Computed values

* C at the Σ13 (510)[001] STGB in fcc Cu, substituting for Cu 1.2 Å from the boundary plane, one solute atom per 0.98 nm²: r2SCAN (remark: this method missed its lab check) ΔE_seg from a bulk Cu interstitial site (negative = attractive) -0.25 eV